| Formula | Space group | System | Theory | Remark | Result |
|---|---|---|---|---|---|
| Rh(hfac)(CO)2 adsorbed on Rh(211) precovered with 5.6 CH3 per nm² | - | 1.78 nm² cell, hfac: hexafluoroacetylacetonate | optB88-vdW//rev-vdW-DF2 | the same calculation in rev-vdW-DF2 missed its lab check on clean surfaces | adsorbate binding energy (negative = attractive) -1.82 eV; ΔΔE_ads vs. clean surface (positive = weaker binding) 2.10 eV |
| bare rutile TiO2(110) | - | ordered monolayer of the carboxylic acid C19H38O2 (R-COOH → RCOO* + H*, R = octadecyl, H* on a surface anion) | r2SCAN+rVV10 on rev-vdW-DF2 geometries | not checked against measurements; sensitive to the slab's thickness; a small difference, which magnifies errors | grafting energy per additional molecule between grafting densities of 2.61 and 3.49 nm⁻² (negative = favourable) -2.9 eV |
| InGaZnO4 in the amorphous phase | - | O atom (of a hydroxyl; neighbours Zn at 2.03 Å (which has 4 O), Zn at 2.07 Å (5 O), In at 2.35 Å (6 O); H at 0.970 Å; 0.97 Å from the defect) at interstitial H (charge +1; as a hydroxyl; nearest metals In at 2.5 Å, Zn at 2.5 Å, Zn at 2.5 Å, Ga at 2.8 Å and Zn at 3.1 Å) | HSE06 ΔSCF on r2SCAN geometries | a learned potential made the glass; without the cell's charged background, about 0.2 eV higher per unit of positive charge | oxygen 1s core-level binding energy minus its mean value in the film without defects 2.10 eV |
| unmodified nickel (111) | - | ordered monolayer of the amine C8H19N (R-NH2 → RNH2*, R = octyl), grafting density 5.5 molecules/nm², 2 per simulation cell | rev-vdW-DF2 | not checked against measurements; not every molecule is bonded to the surface | energy of reaction per attached molecule starting from the unfunctionalised substrate and the gas (negative if downhill) -1.37 eV; reaction energy per unit area relative to the uncoated surface and gas-phase molecules (negative = favorable) -7.5 eV/nm² |
| amorphous InGaZnO_x (In/Ga/Zn molar ratio 4/1/1) | - | In atom (bonded to 5 O; 2.48 Å from the defect) at interstitial H (charge -1; as H on metal; nearest metals Ga at 1.6 Å, Zn at 1.8 Å, In at 2.5 Å, Zn at 2.7 Å and Ga at 3.1 Å) | HSE06 on r2SCAN geometries | such values missed their lab check, which had only other elements; a learned potential made the glass; usually not the lowest form at this charge; includes a lasting rearrangement of the glass; the sign means little, as η is near 1 | ¹¹⁵In quadrupolar coupling constant C_Q 248 MHz |
| amorphous indium-zinc oxide (1:3 In:Zn) | - | O atom (neighbours Zn at 1.92 Å (which has 4 O), Zn at 1.95 Å (3 O), Zn at 1.98 Å (4 O), Zn at 2.05 Å (4 O); 2.71 Å from the defect) at an O vacancy (charge 0; the missing O was bonded to 1 In and 3 Zn; nearest metals Zn at 1.5 Å, Zn at 1.5 Å, In at 2.1 Å, Zn at 2.5 Å and Zn at 3.0 Å) | HSE06 on r2SCAN geometries | such values missed their lab check; a learned potential made the glass; it may ionize in a larger cell | NQCC C_Q for ¹⁷O 3.19 MHz; η_Q 0.16 |
| monoclinic HfO2 | P21/c | Lu on Hf's site next to Sc on Hf's site, charge -1, spin 1/2, about C1 symmetry, nucleus: O with 3 Hf at 2.04 to 2.19 Å, 2.71 Å from the atom with the most spin | DD-PBE0 on HSE06 geometries | this charge is never the stable one | ¹⁷O isotropic hyperfine coupling constant -10.6 MHz; ¹⁷O anisotropic hfi parameter (A∥ − a)/2 -9.31 MHz; N↑ − N↓ in the atom's Voronoi cell 0.053 electrons |
| Zn diffusion along the Σ13 (31-40)[0001] symmetric tilt grain boundary in hcp Ru | - | - | PBEsol | the same calculation in r2SCAN missed its lab check | segregation energy referenced to the solute's lowest-energy site in bulk Ru (negative values favor segregation) -0.83 eV |
| defective anatase TiO2 (12 f.u. cell, 4 Ti → Sb, 1 Ti vacancy) | - | most favorable arrangement found, P1 symmetry, no external stress | r2SCAN+rVV10 | not checked against measurements | average Ti bond length 1.937 Å; effective coordination number (ECN) of titanium 5.5; average Sb bond length 1.975 Å; effective coordination number (ECN) of antimony 5.9 |
| ferroelectric Pca2_1 Hf0.5Zr0.5O2(001) film sandwiched between Zr-terminated ZrB2(0001) electrodes under short-circuit conditions | - | 8 cation planes thick, ordered alloy, AlB2-type ZrB2 strained to fit the film, abrupt single-domain model, polarization counted from cubic fluorite, polarized from bottom to top, with one O moved from the film's outermost layer into the electrode at the bottom interface, one per 79 Å², neutral cell, planes counted from the interface that the polarization points away from | r2SCAN+rVV10 | not checked against measurements; the film became distorted at an interface | average Bader charge of the cations in cation plane 1 2.11 e; average Bader charge of the cations in cation plane 2 2.67 e; average Bader charge of the cations in cation plane 3 2.67 e; average Bader charge of the cations in cation plane 4 2.67 e; average Bader charge of the cations in cation plane 5 2.67 e; average Bader charge of the cations in cation plane 6 2.62 e |
| extra H atom at an interstitial site near the amorphous Y2O3/amorphous SiO2 interface | - | 5.6 Å into the amorphous Y2O3 from interface 2, bonded to 1 O + 1 Y at charge +1, bonded to 4 Y at charge -2, Fermi level at the VBM of amorphous Y2O3, against H2 molecules | r2SCAN | one site in one model; not checked against measurements | formation energy for a defect charge of +1 -1.98 eV |
| SiH3Cl adsorbed on Si-terminated MnP-type RhSi(011) (axes b < a < c) precovered with 15.2 F per nm² | - | surface cell area 1.58 nm² | RPBE//rev-vdW-DF2 | the same calculation in rev-vdW-DF2 missed its lab check on clean surfaces; the surface itself rearranges; the layer rearranges into a lower form than its reference; an adsorbed state may be short-lived; the layer has a lower arrangement that the search missed; may include a further rebuilding of the surface; the layer is metastable; the clean surface was searched harder than the layer; it binds differently on the clean surface | ΔΔE_ads vs. clean surface (positive = weaker binding) 0.04 eV |
| amorphous In-Zn oxide (In:Zn = 5:1) | - | O atom (bonded to 2 In and 1 Zn; 2.68 Å from the defect) at interstitial H (charge -1; as H on metal; nearest metals Zn at 1.7 Å, In at 2.0 Å, Zn at 2.5 Å, Zn at 3.2 Å and In at 3.3 Å) | r2SCAN | such values missed their lab check; a learned potential made the glass; usually not the lowest form at this charge | NQCC C_Q for ¹⁷O 5.86 MHz; η_Q 0.35 |
| Al3Sc | Pm-3m | Nb randomly substituted for Sc, 2.9 defects per 100 lattice sites, i.e. 12% of the Sc sublattice, static lattice, directionally averaged | LDA + Kubo-Greenwood on PBEsol geometries | the extrapolation to zero broadening is over 20% unsure | residual electrical resistivity 14.9 μΩ-cm; ρ_res/c (c = defect concentration) 5.2 μΩ cm per % of sites |
| amorphous SiO2 surface with 1.4 free OH/nm² | - | etch step (*O)3Si(OH) + HF(g) → (*O)2SiF(OH) + *OH (HF breaking the Si-O back bond), reaction site: Si, initial bonds to O: 1.62, 1.63, 1.65 and 1.66 Å, bond broken: 1.66 Å, cell area: 1.45 nm² | RPBE//r2SCAN+rVV10 | r2SCAN+rVV10 missed its lab check on barriers; one patch of a glass that a learned potential made; one site of one small amorphous model; the surface is metastable, as it has a lower form | intrinsic activation barrier (referenced to the adsorbed reactants) 0.98 eV |
| Zn_Al near the a-Al2O3/a-InGaZnO4 interface | - | 0.9 Å from interface 1 in a-Al2O3, coordinated by 4 O | HSE06 | one site in one model; a metastable level; includes a wider rearrangement of the stack; involves a charge at which the stack's own anions bond to each other; not converged with the cell's size; this method missed its lab check | defect level (+1/0) above E_V of a-InGaZnO4 1.35 eV; thermodynamic transition level (+1/0), energy below the conduction band minimum of amorphous InGaZnO4 1.27 eV; defect level (+1/0) above E_V of a-Al2O3 1.00 eV; thermodynamic transition level (+1/0), energy below the conduction band minimum of amorphous Al2O3 4.44 eV |
| bare β-Si3N4(0001) | - | C atom (bonded to O and Mo; C-O 1.15 Å, C-Mo 1.98 Å; one of 3 alike) of intact adsorbed Mo(CO)6, coverage 0.67 per nm² | r2SCAN+rVV10 | the surface is metastable, as it has a lower form; at best metastable, as a reacted form is lower | z − z(top heavy atom of the adsorbate-free surface) 2.3 Å |
| amorphous indium-gallium oxide (1:5 In:Ga) | - | Ga atom (with a share of the trapped electrons; neighbours O at 1.88, 1.88 and 1.93 Å; nearest metal Ga at 2.47 Å; 1.5 Å from the defect) at an O vacancy with one H 2.8 Å away (charge -1; as H on metal; the missing O was bonded to 3 Ga; the metals nearest to the vacant site are Ga at 1.5 Å, Ga at 1.7 Å, Ga at 2.2 Å, Ga at 3.2 Å and Ga at 3.3 Å) | r2SCAN | such values missed their lab check; a learned potential made the glass; metals trap two of the electrons, and in HSE06 such forms are almost never as stable as charge +1 | ⁷¹Ga quadrupole coupling constant (C_Q) -17.7 MHz; η_Q 0.77 |
| zinc-blende GaSb | F-43m | Ga on Sb's site next to interstitial H, charge -1 | r2SCAN | - | Ga Bader charge (one atom, 0.9 Å from the defect center) 0.20 e; Ga Bader charge (one atom, 2.5 Å from the defect center) 0.46 e; Ga Bader charge averaged over 3 atoms located 2.7 Å from the center of the defect 0.21 e; Sb Bader charge averaged over 3 atoms located 4.0 Å from the center of the defect -0.32 e; Sb Bader charge averaged over 2 atoms located 4.3 Å from the center of the defect -0.32 e; Sb Bader charge averaged over 2 atoms located 4.4 Å from the center of the defect -0.32 e |
| W(110) (clean surface) | - | F atom (in CF; bonded to C) of reacted CF3 (split into CF (on W) and 2 × F (on W)), coverage = 0.88/nm2 | r2SCAN ΔSCF on r2SCAN+rVV10 geometries | not checked against measurements; other products may be lower | F 1s BE shift (after adding the work function of the surface without adsorbates, reference: F attached to H in HF vapor) -4.31 eV; F 1s BE shift, initial-state part (adsorbate-free surface WF added, reference: F bonded to H in gas-phase HF) 0.77 eV; F 1s BE shift due to final-state effects, referenced to F bound to H in HF vapor (WF of the adsorbate-free surface added to the BE) -5.08 eV |
| CCHCHCHCCC on Al/Ru-terminated RuAl(110) | - | - | optB88-vdW//rev-vdW-DF2 | the same calculation in rev-vdW-DF2 missed its lab check | formation energy with CH4(g) and H2(g) as reference states 8.17 eV |
| reaction AlH(CH3)2* → AlH(CH3)* + CH3* on Al-terminated γ-TiAl(110) precovered with 7.3 I per nm² | - | surface cell area 1.37 nm² | optB88-vdW//rev-vdW-DF2 | the same calculation in rev-vdW-DF2 missed its lab check on clean surfaces' barriers; the surface itself rearranges; an adsorbed state may be short-lived; the layer rearranges into a lower form than its reference; the layer has a lower arrangement that the search missed; the barrier may be too high, as the path starts above the reactants' lowest state; counts from the reactant's rearranged layer; the top may be too high, as its layer is in a higher form than the reactant's; the search may have missed a lower arrangement of the layer; may include a further rebuilding of the surface; no saddle was found on the path | proposed-path peak energy vs. separately adsorbed products 0.90 eV |
| amorphous In-Ga oxide (In:Ga = 2:1) | - | In atom (bonded to 6 O at 2.08 to 2.41 Å), defect-free, quenched sample 3 | r2SCAN | such values missed their lab check, which had only other elements; a learned potential made the glass | ¹¹⁵In quadrupolar coupling constant C_Q 313 MHz; η_Q 0.79 |
| amorphous InGaZnO_x (In/Ga/Zn molar ratio 1/3/2) | - | O atom (bonded to 2 In, 1 Ga and 1 Zn; 2.82 Å from the defect) at interstitial H (charge +1; as a hydroxyl; nearest metals Zn at 2.3 Å, In at 2.6 Å, Ga at 2.8 Å, Zn at 2.9 Å and Ga at 2.9 Å) | r2SCAN | not checked against measurements; a learned potential made the glass; includes a lasting rearrangement of the glass; without the cell's charged background, about 0.2 eV higher per unit of positive charge; with the core hole its sign may differ | initial-state O 1s binding energy relative to the average for oxygen in the defect-free film -0.21 eV; O 1s binding energy shift without final-state effects, relative to the same atom in the absence of the defect 0.00 eV |
| Zr(C2H4)I3 at Al-terminated ZrAl3(110) (D0₂₃ phase) | - | - | r2SCAN+rVV10//rev-vdW-DF2 | the same calculation in rev-vdW-DF2 missed its lab check | formation energy w.r.t. Zr(s) + CH4(g) + HI(g) + H2(g) -5.12 eV |
| thermal ALD of Mo2N by sequential MoCl5 and then N2H4 exposures on Mo/N-terminated β-phase Mo2N(001) | - | doses: 10 Pa for 2 s then 100 Pa for 10 s, with 5 s purges | a mean-field microkinetic model on rev-vdW-DF2 (worse than guessing on published processes) | this model missed its lab check; the model lacks some of a nitride's states, so a lack of growth may be false; saturation is unsure, as dense layers rebuild the surface; no growth of Mo2N, with solid MoCl3 favoured; that may be false, as this functional puts deposition too far uphill | net per-cycle Mo growth at 100 °C 0.00 atoms/nm²; net per-cycle N growth at 100 °C 0.00 atoms/nm² |
| acetic acid adsorbed on hydroxylated tetragonal SrTiO3(001), SrO-ended, with 3.3 OH that bridge two Sr and 3.3 lattice OH per nm² | - | coverage 0.83 per nm², reacted: split into C2H3O2 (on Sr) and H (on O), 1 O-H bond opened | rev-vdW-DF2//r2SCAN+rVV10 | not checked against measurements; the real surface's reconstruction is left out; the surface is metastable, as it has a lower form; other products may be lower | reactive adsorption energy from the gas (negative if exothermic) -1.89 eV |
| Cu(111) (clean surface) | - | O atom (bonded to C; O-C 1.14 Å; one of 2 alike) of intact adsorbed Co2(CO)8, coverage = 1.14/nm2 | RPBE ΔSCF on r2SCAN+rVV10 geometries | not checked against measurements; at best metastable, as a reacted form is lower; a charge-transfer final state, so the main line may lie higher | ΔE_B(O 1s) + Φ(adsorbate-free surface), relative to the average over 6 O bonded to C in gaseous Co2(CO)8 -1.95 eV |
| amorphous InGaZnO_x (In/Ga/Zn molar ratio 2/3/1) | - | O atom (bonded to 2 In and 1 Ga; 3.22 Å from the defect) at an O vacancy holding one H (charge -1; as H on metal; the missing O was bonded to 1 In, 1 Ga and 2 Zn; nearest metals Zn at 1.8 Å, Zn at 1.9 Å, Ga at 2.1 Å, In at 2.4 Å and In at 3.4 Å) | LAK on r2SCAN geometries | such values missed their lab check; a learned potential made the glass; metals trap two of the electrons, and in HSE06 such forms are almost never as stable as charge +1 | NQCC C_Q for ¹⁷O 5.26 MHz |
| amorphous InGaZnO_x (In/Ga/Zn molar ratio 1/2/1) | - | O atom (bonded to 1 In, 1 Ga and 1 Zn; to 2 In and 1 Ga without the defect; 2.75 Å from the defect) at an O vacancy with two H 2.2 and 4.7 Å away (charge +2; as one H on metal and a hydroxyl; the missing O was bonded to 2 In, 1 Ga and 1 Zn; the metals nearest to the vacant site are Zn at 2.0 Å, Ga at 2.1 Å, In at 2.5 Å, In at 2.9 Å and Ga at 3.2 Å) | HSE06 on r2SCAN geometries | such values missed their lab check; a learned potential made the glass | NQCC C_Q for ¹⁷O 3.69 MHz |
| NbSi2 | P6222 | oxygen diffusing interstitially, highest-D direction, (001) in-plane | RPBE + harmonic transition-state theory on rescaled r2SCAN geometries and vibrations | not checked against measurements; reaching this path from the most stable site may cost more | base-10 logarithm of the diffusivity D (m²/s) at 100 °C -12.4; base-10 logarithm of the diffusivity D (m²/s) at 400 °C -10.0; base-10 logarithm of the diffusivity D (m²/s) at 800 °C -8.8; apparent activation energy of the diffusion coefficient at 400 °C 0.42 eV; log₁₀[D₀/(m² s⁻¹)] at 400 °C -6.9 |
| β-Ga2O3 | C2/m | complex of iron replacing gallium and magnesium replacing gallium, charge +1, spin 3/2, on the Ga site with 6 O at a mean 2.00 Å and the Ga site with 6 O at a mean 2.00 Å, about C1 symmetry, nucleus: O with 1 Fe at 1.91 Å and 3 Ga at 1.92 to 2.20 Å, 1.91 Å from the atom with the most spin | HSE06 | the ground state is unsure | ¹⁷O A-tensor eigenvalue of smallest magnitude -7.37 MHz; intermediate-magnitude principal value of the ¹⁷O hyperfine tensor -8.25 MHz; largest-magnitude principal value of the ¹⁷O hyperfine tensor 9.21 MHz; core spin-polarisation contribution to A_iso(¹⁷O) -3.98 MHz |